1. (010)-oriented Ir1 Sn1 Te4 surface (C2/m), 8.2 Å thick: PET-MAD-S 1.6 (machine-learned potential) surface energy per unit area 0.60 J/m2
2. Ag1 Al6 (R-3m), point defect Pb_Ag, 1 in every 4 substituted: SOGGA substitutional energy 1.53 eV
3. (100)-oriented N3 Sc2 Y1 surface (P21/m), 5.6 Å thick: DFT (r2SCAN) E_vac − E_CBM 2.69 eV
4. Co9 Nb2 Ta1, thin (0001)-oriented layer, around 12 Å in thickness, indices relative to the ordered structure's axes: optB86b-vdW electron work function 4.97 eV